Calculated properties

HSE06 hybrid DFT run on ordered In₀.₇₅Al₁.₂₅O₃ in Ia-3d finished: calculated smallest valence-to-conduction band separation at the same k-point = 4.32 eV, calculated band gap in the presence of spin-orbit coupling = 4.26 eV, theoretical density = 5.40 g/cm³, signed distance to the hull of all other phases (positive above) = 58 meV atom⁻¹
HSE06 hybrid DFT run on Ga2SiSe in I-42d finished: calculated smallest valence-to-conduction band separation at the same k-point = 1.78 eV, theoretical density = 4.38 g/cm³, signed distance to the hull of all other phases (positive above) = 43 meV atom⁻¹